{"compound": "CuAuSbTe", "space_group": "R3̄m, no. 166", "method": "DFT-r2SCAN", "formation energy [eV per atom]": 0.00}
{"compound": "HfPd6Cu5", "space_group": "Cmmm", "method": "DFT-r2SCAN", "mean Bader basin volume (Hf) [Å³]": 11.9, "mean Bader basin volume (Pd) [Å³]": 16.3, "mean Bader basin volume (Cu) [Å³]": 11.5}
{"compound": "C₆H₁₅ClN₂S", "space_group": "P1̄, no. 2", "method": "r2SCAN+rVV10", "elastic constant (C44) [GPa]": 1.5, "elastic constant (C55) [GPa]": 7.9, "elastic constant (C66) [GPa]": 6.9, "elastic constant (C14) [GPa]": 1.0, "elastic constant (C15) [GPa]": -0.3, "elastic constant (C16) [GPa]": -1.6}
{"compound": "Co(C10H8N2)(C2O4)", "space_group": "C2", "method": "r2SCAN+rVV10", "shear modulus [GPa]": 9.2, "Young's modulus [GPa]": 24.6, "Poisson ratio": 0.34, "density [g/cm³]": 1.54, "hydrostatic bulk modulus [GPa]": 19.9, "universal anisotropy index": 21}